formula  space group  case  theory  result
Bi2Ge3Te6  #166  compare: mixture  PBE against the same mixture  formation energy from competing phases (GGA-PBE) 9 meV per atom
TmMg5Tl3 intermetallic  #38  -  PBEsol  ΔE(f → empty bands) in the Hubbard-I limit 5.2 eV
Th3Co intermetallic  #63  -  PBEsol  ΔE_f -0.21 eV atom⁻¹
Li5Mn4Sb4  P4mm  -  r²SCAN  maximum local magnetic moment 4.11 μB; saturation magnetization 0.00 T; absolute spin polarisation at the Fermi level 0.0 %; energetic preference for ferromagnetism over the lowest-lying alternative ordering -162 meV per magnetic atom